Crystal; Space group; System; Method; Remark; Result
hexagonal NbB2; -; Br_B, 25% Br; SCAN+rVV10; -; DOS near EF (about ±0.4 eV) 0.471 states/eV per atom
stannite-type Cu2CdSnTe4; -; -; HSE06 hybrid DFT; doubtful; calculated largest energy gap near the Fermi level 0.689 eV
BeP2; C2/c; Sb substituting for P (site 2 of 5), 6.25% Sb; HSE06 hybrid DFT; -; "a 10.14 Å; cell parameter along the b axis 10.14 Å; lattice parameter c 7.973 Å; average distance from the dopant site to its 4 nearest neighbors 2.407 Å; relative change in volume per atom 3.604 %"
AgIn4 (100); I4/m, tetragonal; 10.3 Å film; DFT-LDA; doubtful: it includes the strain energy of another functional's geometry; surface energy γ 0.68 J/m^2
Th2S3-type Ti2O3; -; Pb_Ti (site 2 of 2), 1 in 16; TM; doubtful: it includes the strain energy of another functional's geometry; substitution energy 7.49 eV
CrAsTe; P213, cubic; neutral Te_As, 24-atom cell; MGGAC; -; "net spin magnetic moment per cell 24.99 μ_B; maximum spin magnetic moment on a single atom 3.315 μ_B"
Ti2Si3C5; I-4m2, tetragonal; -; HSE06 hybrid DFT; -; "a 3.151 Å; lattice parameter c 22.83 Å"
Ni3Si; Pm-3m, cubic; Pd_Si, 1 in 8; HSE06 hybrid DFT; -; "DOS near EF (about ±0.4 eV) 0.283 states/eV per atom; spin polarisation of the electronic states near the Fermi level 10.75 %; net spin magnetic moment per cell 6.166 μ_B; maximum spin magnetic moment on a single atom 0.399 μ_B"
Zr6PdTe2; P-62m; -; DFT (PBEsol); -; "C33 179.6 GPa; C44 64.59 GPa; Hill-averaged Poisson ratio 0.299; vL (polycrystal) 5.077 km s⁻¹; aggregate shear-wave velocity VS 2.717 km s⁻¹; θD^el 326.5 K"
MoTaS2Se2; P-6m2; -; r2SCAN+D3(BJ); -; DOS near EF (about ±0.4 eV) 0.423 states/eV per atom
V3Mo2Cr4 (10-10); P-3m1, trigonal; 7.2 Å film; r2SCAN meta-GGA; -; surface energy γ 3.48 J/m^2
Rb2Li2Zn2TeS3; C2, monoclinic; -; MACE-MPA-0 (machine-learned potential); -; formation enthalpy -1.05 eV per atom